First-principles data

Task: estimate the r²SCAN result for the complex formed by a calcium vacancy and a nitrogen interstitial defect in CaSi2 (calcium disilicide) (R-3m) (in a hole beside the vacant site) (remark: not checked against measurements; probably only metastable against splitting into two defects).
Answer: relative formation energy of N (most stable site = 0) under extreme Ca-rich conditions, at which a native defect forms at no energy cost 3.50 eV, relative formation energy of N (most stable site = 0) under extreme Si-rich conditions, at which a native defect forms at no energy cost 0.69 eV and ΔE_f relative to the most stable N site (midpoint chemical potentials) 2.09 eV

Q: What does PBEsol give for N substituting for Si in an off-center position in Pt2Si (diplatinum silicide) (I4/mmm) (remark: not checked against measurements; only metastable, as the same atoms are lower as a pair)?
A: The relative formation energy of N (most stable site = 0) under extreme Pt-rich conditions, at which a native defect forms at no energy cost is 0.33 eV.

Q: What does RPBE give for the complex formed by an aluminum vacancy and a nitrogen interstitial defect in Al3Lu (Pm-3m) (remark: not checked against measurements)?
A: The relative formation energy of N (most stable site = 0) under extreme Al-rich conditions, at which a native defect forms at no energy cost is 1.01 eV, the relative formation energy of N (most stable site = 0) under extreme Lu-rich conditions, at which a native defect forms at no energy cost is 0.00 eV and the ΔE_f relative to the most stable N site (midpoint chemical potentials) is 0.39 eV.